Calculated properties

| Crystal | Case | Theory | Remark | Gibbs energy of the product complex relative to the separated reactants (25 °C) [kJ/mol] |
|---|---|---|---|---|
| HF-mediated In–N bond scission in aqueous [In(OH)3–NH2]⁻ (cluster model for InN in alkaline media) | with 3 extra explicit water molecules and 1 M etchant, route where the new group first attaches to the metal | DLPNO-CCSD(T)/CBS//B3LYP-D4 plus ωB97M-V/SMD solvation | this method missed its lab check; includes the metal's uptake of water; the metal may hold too few waters | -66.5 |